Computed values

PBE+D3(BJ) run on Ta2Mo2O11 (space group R-3m), sheet, 1 layer finished: VBM depth below vacuum = 8.64 eV
PBEsol run on PtHgIn (space group P3m1, no. 156), Ge atom occupying an In lattice site (site 3 of 3), 1 in every 12 substituted finished: average DOS within approximately ±0.4 eV of the Fermi level = 0.370 states/eV per atom
PBE+D3(BJ) run on epsilon-indium monoselenide, atomically thin sheet, 1-layer slab finished: effective mass of electrons = 0.18 m_e
PET-OMat-S+D3(BJ) (machine-learned potential) run on SnO2 (space group P3221), (0001) surface, 6.4 Å film finished: surface energy per unit area = 1.15 J/m²
PBE run on TiCrN2 (space group P4/mmm), neutral Cr vacancy, 32-atom cell, from the pure elements finished: defect formation energy = 0.58 eV
PBE+D3(BJ) run on BaZrTe₆ (space group Amm2, no. 38) finished: unit-cell parameter a = 4.310 Å, unit cell dimension b = 4.330 Å, lattice constant c = 26.09 Å, calculated density = 6.779 g cm⁻³, average nearest-neighbor distance ⟨dNN⟩ = 3.088 Å, average spacing between neighboring layers = 13.05 Å
MACE-MPA-0 (machine-learned potential) run on CaYAgGe (space group C2/m, no. 12), (100) surface, 16.6 Å thin film finished: surface energy per unit area = 0.59 J/m²
PBE run on AgAu₇ (space group Fm-3m, no. 225), neutral Au vacancy defect (next to 2 Ag and 10 Au), 32-site supercell finished: average DOS within approximately ±0.4 eV of the Fermi level = 0.281 states/eV per atom